Calculated properties

[Cu(C7H4O3)(H2O)4] dissolved in water, octahedral, doublet, ligand bound by 1 carboxyl O and 1 phenolic O; ligand, in any protonation state: salicylate by ωB97M-V/SMD//B3LYP-D4 with no outer waters → q_IAO(Cu) 1.40 e, intrinsic atomic orbital charge on the salicylate ligand -1.63 e, average IAO charge per water ligand 0.06 e, charge of the most positive hydrogen atom in the intrinsic atomic orbital basis 0.435 e, integrated spin density on Cu 0.74
aqueous [Cu(C3H2O4)(OH)]²⁻, T-shaped, singlet, ligand bound by 2 carboxyl O; ligand, in any protonation state: malonate by ωB97M-V/SMD//B3LYP-D4 with no outer waters → q_IAO(Cu) 0.68 e, intrinsic atomic orbital charge on the malonate ligand -1.85 e, IAO fragment charge of the hydroxido ligand -0.83 e, charge of the most positive hydrogen atom in the intrinsic atomic orbital basis 0.365 e